DFT results

optB88-vdW//rev-vdW-DF2 gives HCOOH* → COOH* + H* on Mo(110) precovered with 1.7 C₆H₆/nm² (1.75 nm² cell) (remark: the same calculation in rev-vdW-DF2 missed its lab check on clean surfaces' barriers; the barrier may be too high, as the path starts above the reactants' lowest state; any barrier to entering the layer is left out) an apparent activation barrier, referenced to the gas-phase reactant of -1.31 eV.
optB88-vdW//rev-vdW-DF2 gives the reaction AlH₃(N(CH₃)₃)* → AlH₂(N(CH₃)₃)* + H* on an iridium (111) surface precovered with 6.8 Cl nm⁻² (1.03 nm² cell) (remark: the same calculation in rev-vdW-DF2 missed its lab check on clean surfaces' barriers; the saddle has no imaginary mode on a rigid slab) an apparent activation barrier, referenced to the gas-phase reactant of -4.58 eV.
optB88-vdW//rev-vdW-DF2 predicts that adsorbed H₂O → adsorbed OH + adsorbed H on Rh(111) bearing 2.5 Me-amd ligands per nm² (1.57 nm² cell, Me-amd: N,N'-dimethylacetamidinate) (remark: the same calculation in rev-vdW-DF2 missed its lab check on clean surfaces' barriers; any barrier to entering the layer is left out) has an apparent activation barrier, referenced to the gas-phase reactant of 0.29 eV.
r2SCAN+rVV10//rev-vdW-DF2 gives the reaction Si2H6* → 2 SiH3* on Si-terminated IrSi(011) (axes b < a < c) precovered with 5.1 F per nm² (1.57 nm² cell) (remark: the same calculation in rev-vdW-DF2 missed its lab check on clean surfaces' barriers; any barrier to entering the layer is left out; only an estimate, as no saddle converged; further bonds break past the saddle) an apparent activation barrier, referenced to the gas-phase reactant of -0.23 eV.